Computed values

According to PBE, the (010) surface plane of Ti5Nb (Cm) (slab thickness = 4.3 Å) has a mean distance to the nearest neighbour of 2.672 Å, a distance between the film's outermost nuclei of 2.741 Å and a shortest distance between two atoms of 2.430 Å. According to rSCAN, the (010) surface plane of SnGe4Se2Te3 (Cm) (slab thickness = 8.2 Å) has an electron affinity of 4.1 eV.